At the r²SCAN+rVV10 with HSE06 band edges level, PbClF(001) [P4/nmm] on top of As2Te3(100) [C2/m] shows a valence-band offset (PbClF minus As2Te3) of -3.10 eV and a conduction-band offset (PbClF minus As2Te3) of 0.526 eV.

According to r²SCAN+rVV10 with HSE06 band edges, Fd-3m MgAl2O4(110) on Fm-3m CsF(110), fit 2 has a valence-band offset (MgAl2O4 minus CsF) of 0.956 eV and a conduction-band offset (MgAl2O4 minus CsF) of 0.880 eV.

According to r²SCAN+rVV10 with HSE06 band edges, SiO2(10-10) [P3221] on top of AlNbO4(20-1) [C2/m] has a valence-band offset (SiO2 minus AlNbO4) of -1.81 eV and a conduction-band offset (SiO2 minus AlNbO4) of 0.938 eV.

According to r²SCAN+rVV10 with HSE06 band edges, Si2N2O(110) [Cmc21] on top of MgSb2O6(101) [P42/mnm] has a valence-band offset (Si2N2O minus MgSb2O6) of 1.36 eV and a conduction-band offset (Si2N2O minus MgSb2O6) of 4.74 eV.

At the r²SCAN+rVV10 with HSE06 band edges level, Fm-3m NaF(100) on I4/mmm Na4OI2(001), fit 2 shows a valence-band offset (NaF minus Na4OI2) of -3.26 eV and a conduction-band offset (NaF minus Na4OI2) of 1.85 eV.

According to r²SCAN+rVV10 with HSE06 band edges, BaZrO3(100) [Pm-3m] on top of BaTiO3(100) [Amm2] has a valence-band offset (BaZrO3 minus BaTiO3) of -0.260 eV and a conduction-band offset (BaZrO3 minus BaTiO3) of 0.904 eV.

According to r²SCAN+rVV10 with HSE06 band edges, GaAs(110) [F-43m] on top of OsSi(110) [P213] has a valence-band offset (GaAs minus OsSi) of -0.620 eV and a conduction-band offset (GaAs minus OsSi) of -0.109 eV.

At the r²SCAN+rVV10 with HSE06 band edges level, KCl(100) [Fm-3m] on top of In4Se3(010) [Pnnm] shows a valence-band offset (KCl minus In4Se3) of -2.84 eV and a conduction-band offset (KCl minus In4Se3) of 3.13 eV.

At the r²SCAN+rVV10 with HSE06 band edges level, NiF2(100) [P42/mnm] on top of TeO2(101) [P41212] shows a valence-band offset (NiF2 minus TeO2) of -1.16 eV and a conduction-band offset (NiF2 minus TeO2) of 0.699 eV.

According to r²SCAN+rVV10 with HSE06 band edges, Fm-3m NaCl(100) on Pmn21 AgCu2PS4(010) has a valence-band offset (NaCl minus AgCu2PS4) of -1.72 eV and a conduction-band offset (NaCl minus AgCu2PS4) of 2.47 eV.

According to r²SCAN+rVV10 with HSE06 band edges, Pm-3m CsCl(110) on Pm-3m Ca3SnO(110) has a valence-band offset (CsCl minus Ca3SnO) of -5.87 eV and a conduction-band offset (CsCl minus Ca3SnO) of 0.475 eV.

According to r²SCAN+rVV10 with HSE06 band edges, CdF2(110) [Fm-3m] on top of InTaO4(110) [P2/c] has a valence-band offset (CdF2 minus InTaO4) of -1.52 eV and a conduction-band offset (CdF2 minus InTaO4) of -1.65 eV.